First-principles data

MgCdZn2O4 in Pm, monoclinic; r²SCAN+D3(BJ); hole conductivity effective mass (directional harmonic mean): 0.691 mₑ
rock-salt SiC in Fm-3m, B substituting for C, 1 in 27; DFT (PBE); density of states within about 0.4 eV of the Fermi energy: 0.154 states/eV per atom
Pt4GeSi3 in Pm; PET-OMat-S (machine-learned potential); frequency of the highest optical mode at Γ in the computed cell: 392.1 cm⁻¹
In2GaSe3 in P1; r²SCAN+D3(BJ); formation enthalpy: -0.66 eV per atom
In2AlGaO6 in R3, rhombohedral, neutral O interstitial (O_i), 40-atom cell, from the pure elements; DFT (PBE) (remark: doubtful: it includes the strain energy of another functional's geometry); defect formation energy: 2.38 eV
Pd2BiSb in P-6m2, hexagonal; r²SCAN+rVV10; density of states within about 0.2 eV of the Fermi energy: 0.466 states/eV per atom; avg. Fermi velocity vF: 8.159 10⁵ m/s
CoZrP2(100) surface in P4/nmm, tetragonal, 7.2 Å film; PET-OMat-S (machine-learned potential); surface energy per unit area: 1.58 J/m²
löllingite-type ruthenium diarsenide(100) surface, 13.6 Å film; DFT (PBEsol); mean nearest-neighbour (NN) spacing: 2.404 angstrom; distance between the top and bottom atomic planes of the slab: 12.73 angstrom; separation of the closest pair of atoms: 2.358 angstrom